Simulation summary

crystal  space group  case  method  remark  result
InBeN(001) surface  Cmce  5.0 Å film  r2SCAN  -  E_vac − E_CBM 3.29 eV
InGaSeTe  C2  -  PBE  -  a 10.68 angstrom; b 8.435 angstrom; length of lattice vector c 6.758 angstrom; D_calc 5.398 g cm⁻³; mean nearest-neighbour distance 2.721 angstrom; conventional-cell β 127.8 deg
In3As2Sb(11-20) surface  P3m1  6.6 Å film  PBEsol  -  E_vac − E_CBM 4.53 eV
HfSnO4  I41/amd  -  PBE  -  calculated maximum gap around the Fermi energy 2.446 eV; calculated occupied-unoccupied gap 2.446 eV
InGaNAs  P3m1  Si_In center, 1 in 9  PBE  -  energy of substitution -1.15 eV
CuCo2BiO4  P-1  Pd_Cu center, 1 in 4  PBEsol  -  a 2.935 angstrom; b 4.844 angstrom; length of lattice vector c 6.550 angstrom; average distance from the dopant site to its 2 nearest neighbors 2.196 angstrom; ΔV/V (per-atom volumes) 0.328 %
Li  Im-3m  Li_i^0 center, 54-atom cell, from the pure elements  PBE  doubtful: it includes the strain energy of another functional's geometry  formation enthalpy 0.52 eV
MgZn3O4  P-43m  -  PBE  doubtful  total (electronic + ionic) dielectric constant 9.1
CsK(101) surface  P4/mmm  11.7 Å film  PBEsol  -  surface energy 0.09 J/m^2
SnSi7C6Ge2  Pm  Fe substituting for Si (site 6 of 7), 7.14% Fe  PBEsol  doubtful: the cells may differ in a second way, such as a distortion that only some of them made, so their differences needn't come from the stated change  net magnetic moment of the simulation cell (spin only) 2.505 Bohr magnetons; highest spin moment of any atom 1.854 Bohr magnetons
FeS  -  two-dimensional structure  LDA  -  work function 5.05 eV
TiWAs2  Imm2  V_W^0 center, under +1% of biaxial strain in the (010) plane ({100} on the underlying tetragonal axes), 36-atom cell  PBE  -  calculated occupied-unoccupied gap 0.000 eV
TiWSi4  F222  neutral W vacancy, 36-atom cell, from the pure elements  PBEsol  doubtful: it includes the strain energy of another functional's geometry  formation enthalpy 2.74 eV
MoPt2-type VPt2  Immm  (010) surface, 5.7 Å film  PBEsol  -  mean nearest-neighbour distance 2.638 angstrom; film thickness measured between the outermost atomic centers 3.732 angstrom; shortest interatomic distance 2.586 angstrom
CdHgSe2(110) surface  Pmn2_1  11.4 Å film  PBE  -  surface energy 0.18 J/m^2
Mg3SeTe2  C2/m  Cl_Se center, 12.5% Cl  r2SCAN  -  a 21.34 angstrom; b 4.113 angstrom; length of lattice vector c 7.100 angstrom; average distance from the dopant site to its 6 nearest neighbors 3.015 angstrom; ΔV/V (per-atom volumes) 0.801 %